Compound & Symmetry & System & Method & Plasma energy from the DMFT conductivity integrated up to 0.5 eV [eV] \\
\hline
tetragonal MnCo$_{3}$Al$_{2}$ & P4/mmm, #123 & - & r²SCAN+DMFT at 600 K with a fixed double counting, paramagnetic, from the conductivity under 0.5 eV & 3.34 \\
Sc4TaN5 & I4/m & double counting: following, bands: r2scan, kelvin: 600, wavelength: 633 & r²SCAN+DMFT at 600 K with no U on the anions, paramagnetic, from the conductivity under 0.5 eV & 5.23 \\
K2NiF4-type Sr$_{2}$RuO$_{4}$ & - & double counting: following, bands: r2scan, kelvin: 600, wavelength: 633 & r²SCAN+DMFT at 600 K with no U on the anions, paramagnetic, from the conductivity under 0.5 eV & 2.86 \\
hexagonal Ba$_{3}$LaTi$_{4}$O$_{12}$ & P6$_{3}$/mmc, #194 & - & r²SCAN+DMFT at 600 K with no U on the anions, paramagnetic, from the conductivity under 0.5 eV & 1.87 \\
rhombohedral Mn$_{3}$FeSi$_{4}$ & R3, #146 & double counting: fixed, bands: r2scan, kelvin: 600, wavelength: 5000 & r²SCAN+DMFT at 600 K with a fixed double counting, paramagnetic, from the conductivity under 0.5 eV & 2.95 \\
tetragonal KCo$_{2}$Sb$_{2}$ & I4/mmm, #139 & double counting: fixed, bands: r2scan, kelvin: 600, wavelength: 5000 & r²SCAN+DMFT at 600 K with no U on the anions and a fixed double counting, paramagnetic, from the conductivity under 0.5 eV & 3.01 \\
Ni2ScIn2SnO8 & C2/m & double counting: following, bands: r2scan, kelvin: 600, wavelength: 5000 & r²SCAN+DMFT at 600 K with no U on the anions, paramagnetic, from the conductivity under 0.5 eV & 2.43 \\
orthorhombic Co$_{3}$AlSi$_{5}$ & Imm2, #44 & double counting: fixed, bands: r2scan, kelvin: 600, wavelength: 5000 & r²SCAN+DMFT at 600 K with a fixed double counting, paramagnetic, from the conductivity under 0.5 eV & 6.51 \\